{"formula": "hexagonal MoSe₂ (0001) with an orthorhombic PtO₂ (010) overlayer", "xc": "r2SCAN+rVV10 with HSE06 band edges", "valence offset (film less substrate) [eV]": -0.94, "conduction offset (film less substrate) [eV]": -0.22}
{"formula": "Fm-3m Mg2Ge(111) on R-3m Th3N4(0001)", "xc": "r2SCAN+rVV10 with HSE06 band edges", "valence offset (film less substrate) [eV]": 1.60, "conduction offset (film less substrate) [eV]": -0.22}
{"formula": "cubic CdS (100) with a P-AuBr (001) overlayer", "xc": "r2SCAN+rVV10 with HSE06 band edges", "valence offset (film less substrate) [eV]": -0.24, "conduction offset (film less substrate) [eV]": 0.15}
{"formula": "cubic LaAlO₃ (110) with an orthorhombic OsP₂ (001) overlayer", "xc": "r2SCAN+rVV10 with HSE06 band edges", "valence offset (film less substrate) [eV]": 3.21, "conduction offset (film less substrate) [eV]": -0.29}
{"formula": "rhombohedral MoS₂ (0001) with a cubic Ar (111) overlayer", "xc": "r2SCAN+rVV10 with HSE06 band edges", "valence offset (film less substrate) [eV]": -5.25, "conduction offset (film less substrate) [eV]": 3.75}
{"formula": "rhombohedral ZrCl₂ (0001) with an orthorhombic GeSe (100) overlayer", "xc": "r2SCAN+rVV10 with HSE06 band edges", "valence offset (film less substrate) [eV]": -0.42, "conduction offset (film less substrate) [eV]": -0.46}
{"formula": "rhombohedral MgTiO₃ (0001) with a B3 AlSb (111)B overlayer", "xc": "r2SCAN+rVV10 with HSE06 band edges", "valence offset (film less substrate) [eV]": 4.42, "conduction offset (film less substrate) [eV]": 0.71}
{"formula": "trigonal Ge₂Sb₂Te₅ (0001) with a hexagonal WSe₂ (0001) overlayer", "xc": "r2SCAN+rVV10 with HSE06 band edges", "valence offset (film less substrate) [eV]": -0.30, "conduction offset (film less substrate) [eV]": 0.78}
{"formula": "R3c LiNbO3(11-20) on P63/mmc LiO(11-20)", "xc": "r2SCAN+rVV10 with HSE06 band edges", "valence offset (film less substrate) [eV]": -1.06, "conduction offset (film less substrate) [eV]": -0.39}
{"formula": "P-4m2 AlInP2(100) [zincblende (110)] on P-4m2 AlGaAs2(112) [zincblende (110)], fit 4", "xc": "hybrid DFT (HSE06)", "remark": "not checked against measurements", "valence offset (film less substrate) [eV]": -0.38, "conduction offset (film less substrate) [eV]": 0.04}
{"formula": "orthorhombic TiP₂S₆ (100) with a scheelite-type SrZnF₄ (001) overlayer", "xc": "r2SCAN+rVV10 with HSE06 band edges", "valence offset (film less substrate) [eV]": -2.69, "conduction offset (film less substrate) [eV]": 2.64}
{"formula": "eulytine-type Bi₄Ge₃O₁₂ (100) with a tetragonal AgYTe₂ (001) overlayer", "xc": "r2SCAN+rVV10 with HSE06 band edges", "valence offset (film less substrate) [eV]": 2.72}
{"formula": "antifluorite K₂S (111) with a hexagonal GaS (0001) overlayer", "xc": "r2SCAN+rVV10 with HSE06 band edges", "valence offset (film less substrate) [eV]": -1.43, "conduction offset (film less substrate) [eV]": -2.51}
{"formula": "ferroelectric orthorhombic HfO₂ (100) with a cubic RuGe (100) overlayer", "xc": "r2SCAN+rVV10 with HSE06 band edges", "valence offset (film less substrate) [eV]": 3.58, "conduction offset (film less substrate) [eV]": -1.91}
{"formula": "loellingite FeAs₂ (010) with a trigonal Si₃N₄ (101̄0) overlayer", "xc": "r2SCAN+rVV10 with HSE06 band edges", "valence offset (film less substrate) [eV]": -1.42, "conduction offset (film less substrate) [eV]": 3.40}
{"formula": "cubic Sc₂O₃ (110) with an orthorhombic ScAlN₂ (110) [wurtzite (10-10)] overlayer", "xc": "r2SCAN+rVV10 with HSE06 band edges", "valence offset (film less substrate) [eV]": 1.65, "conduction offset (film less substrate) [eV]": 0.17}